We ran r²SCAN on FeRh₄Zn₂In [P4/mmm, #123] and found that its μ_0M is 0.47 T and its spin polarization at the Fermi level is 13 %.

We ran r2SCAN+rVV10 on Cs2LiBiBr6 [Fm-3m] and found that its energy offset between the first and second valence bands is 0.16 eV.